First-principles data

Formula & Space group & Case & Functional & Volume [Å³ per atom] \\
\hline
IrCu2Al & R3m & - & r2SCAN & 12.8 \\
tetragonal calcium lead telluride CaPbTe$_2$ & P4/mmm, tetragonal & (001) in-plane biaxial strain of +2.4% & optB88-vdW & 36.0 \\
monoclinic Ge$_2$SiN$_4$ & Pm, monoclinic & - & MACE-MPA-0 (machine-learned potential) & 11.9 \\
orthorhombic Hf$_3$ZrC$_3$P & Pmmm, orthorhombic & - & PBE & 14.0 \\